According to r²SCAN, Zn substituting for Mn (next to 8 Mn) in Mn3Si (Fm-3m) (1 in 24) (remark: doubtful) has a density of states N(E) averaged over approximately E_F ± 0.4 eV of 0.689 states/eV per atom, a spin polarization ratio near the Fermi energy of 0.85 %, a total spin magnetic moment of the cell of 25.66 μ_B and a highest spin magnetic moment among all atomic sites of 2.779 μ_B.

According to HSE, a neutral missing Cr atom (VCr) in Cr₄CuS₈Zn (I4̄m2) (supercell of 28 atoms) has a density of states N(E) averaged over approximately E_F ± 0.4 eV of 0.197 states/eV per atom, a spin polarization ratio near the Fermi energy of 65.21 %, a total spin magnetic moment of the cell of 16.03 μ_B and a highest spin magnetic moment among all atomic sites of 2.959 μ_B.

According to HSE, Ag9Zn2Ga (P4/mmm) has a density of states N(E) averaged over approximately E_F ± 0.4 eV of 0.259 states/eV per atom.

According to r²SCAN, Mn at the Ni position (MnNi) (site 1 of 4) in Ge₃Ni₄Si₅Ti₄ (Pm) (substituted fraction x = 1/8) has a density of states N(E) averaged over approximately E_F ± 0.4 eV of 0.608 states/eV per atom.